Computed values

Compound, Symmetry, Case, Method, Remark, Mean density of states in a window of roughly ±0.2 eV centred on EF [states/eV per atom]
BaSbBi, Cmmm, at 4.5 GPa, r2SCAN, doubtful, 0.313